Calculated properties

ωB97X-D3(BJ) run on gaseous Si(CH3)2(N(CH3)2)(cyclo[NSiH2NHSiH2]) finished: dipole moment μ = 0.26 D
r2SCAN+rVV10 run on wurtzite-type CoO(0001) surface with a bridging OH coverage of 5.7 nm⁻² (model of the native oxide of Co), reaction O-H* + MoO2Cl2 → O-MoO2Cl* + HCl, 1.40 nm² cell (remark: other bonds change too) finished: r(Mo–O) for the bond formed, product structure = 1.80 Å
ωB97M-V//ωB97X-D3(BJ) run on the gas-phase dissociation C2F5I → CF2I + CF3, parent molecule: pentafluoroiodoethane (remark: not checked against measurements) finished: bond dissociation energy (BDE) at 0 K = 3.93 eV
harmonic transition-state theory on RPBE//rev-vdW-DF2 run on reaction SiN(CH3)2* + H* → HN(CH3)2* + Si* on Ru/Si-terminated CsCl-type RuSi(110) (remark: the saddle is only one stage's, and another may be higher; DFT didn't follow the whole path) finished: log10 of the site-normalized forward rate constant in s⁻¹ at unit coverages, 200 °C = -6.6, log10 of the site-normalized forward rate constant in s⁻¹ at unit coverages, 300 °C = -3.3, log10 of the site-normalized forward rate constant in s⁻¹ at unit coverages, 400 °C = -1.0, log10 k_b (s⁻¹ per site, unit coverages) at 300 °C = 6.2
harmonic transition-state theory on r2SCAN+rVV10//rev-vdW-DF2 run on the reaction SiF* → F* + Si* on Mo/Si-terminated tetragonal MoSi2(110) (remark: the same calculation in rev-vdW-DF2 missed its lab check on barriers) finished: log10 of the forward rate coefficient in s⁻¹ at 200 °C = 3.2, log10 of the forward rate coefficient in s⁻¹ at 300 °C = 4.9, log10 of the forward rate coefficient in s⁻¹ at 400 °C = 6.0, log10 k_b (s⁻¹ per site, unit coverages) at 300 °C = 6.6
ωB97M-V/SMD//B3LYP-D4 run on aqueous HO2⁻ oxidation of the Si–Ge bond in SiGe below its native oxide (modeled by the cluster Si(OSiH3)(GeH3)2-GeH3), 3 further explicit waters, etchant at 1 mol/L, multistep oxidation (remark: this method missed its lab check; no saddle was found, so a constrained structure stands in for it; in ωB97M-V/SMD it lies below a neighboring minimum, so is no barrier from that side) finished: ΔG‡(TS1) vs. separated reactants (Si–O formation, 25 °C) = 23.0 kJ mol⁻¹
ωB97M-V//PBE0-D3(BJ) run on the gas-phase reaction CH3C(CH2)OH → CH3CCH + H2O (remark: not checked against measurements) finished: Δ_rH(298 K) = 123.0 kJ mol⁻¹
CCSD(T)//ωB97X-D3(BJ) run on the gas-phase dissociative electron attachment e⁻ + BMe(NEtMe) → BMe + NEtMe⁻ (remark: not checked against measurements) finished: 0 K thermochemical limit for the reaction = 3.41 eV